First-principles data

When In3S2Se2 (space group No. 12) is calculated with r2SCAN meta-GGA, the excess of the DOS just below EF over the DOS just above EF is -20.6 % and the smaller of the densities of states just below and just above the Fermi level is 0.15 per eV per atom. When mercury bismuth antimonide (HgBiSb) (space group No. 12) is calculated with r2SCAN+rVV10, the excess of the DOS just below EF over the DOS just above EF is 1.6 % and the smaller of the densities of states just below and just above the Fermi level is 0.30 per eV per atom. We ran DFT (PBEsol) on Rb3Hg4Bi2 (space group C2/m) and found that its excess of the DOS just below EF over the DOS just above EF is -21.5 % and its smaller of the densities of states just below and just above the Fermi level is 0.10 per eV per atom. When tantalum boride (TaB) (space group No. 63) is calculated with DFT (PBEsol), the excess of the DOS just below EF over the DOS just above EF is -19.9 % and the smaller of the densities of states just below and just above the Fermi level is 0.16 per eV per atom.